First-principles data

compound  space group  functional  result
FeCoAlB2 (iron cobalt aluminum boride)  Amm2, No. 38  DFT-r2SCAN  B–B nearest-neighbor distance 1.75 Å; dNN(Fe–B) 2.12 Å; dNN(Co–B) 2.14 Å; dNN(Al–B) 2.25 Å
Ba2Ca3Al5Si5  P-6m2  DFT-r2SCAN  dNN(Al–Si) 2.45 Å; dNN(Ca–Al) 3.12 Å; dNN(Ba–Si) 3.45 Å
SrPd3Rh4O12 (strontium palladium rhodium oxide)  Im-3, No. 204  DFT-r2SCAN  dNN(Pd–O) 1.99 Å; dNN(Rh–O) 2.01 Å; dNN(Sr–O) 2.67 Å
As16Te3  R-3m, No. 166  r2SCAN+rVV10  As–As nearest-neighbor distance 2.54 Å; dNN(As–Te) 2.77 Å
Sr2NiZn3Ge4 (strontium nickel zinc germanide)  P-4m2, No. 115  DFT-r2SCAN  dNN(Ni–Ge) 2.50 Å; dNN(Zn–Ge) 2.50 Å; dNN(Sr–Zn) 3.30 Å
Sc2BiP (scandium bismuth phosphide)  R-3m, No. 166  DFT-r2SCAN  dNN(Sc–P) 2.68 Å; dNN(Sc–Bi) 2.99 Å
La4Pt2I3 (lanthanum platinum iodide)  P-3m1, No. 164  r2SCAN+rVV10  dNN(La–Pt) 2.90 Å; dNN(La–I) 3.32 Å
C17H14BrMnN2O4S  P-1, No. 2  r2SCAN+rVV10  dNN(Mn–Br) 2.54 Å